We ran LAK on monoclinic molybdenum sulfide (Mo2S3) in P2_1/m, No. 11 and found that its spin moment per Mo atom is 0.51 μ_B.
We ran r2SCAN0 on lacunar spinel GaMo4S8 in F-43m, No. 216 and found that its spin moment per Mo atom is 0.23 μ_B.
We ran PBEsol on orthorhombic molybdenum iodide (MoI2) in Cmce, No. 64 and found that its spin moment per Mo atom is 0.00 μ_B.
When β-Mo2N is calculated with PBE+D3, the spin moment per Mo atom is 0.00 μ_B.
We ran r2SCAN+rVV10 on hexagonal molybdenum germanide (Mo5Ge3) in P6_3/mcm, No. 193 and found that its spin moment per Mo atom is 0.18 μ_B.
When δ3-MoN is calculated with PBE+U, the spin moment per Mo atom is 1.64 μ_B.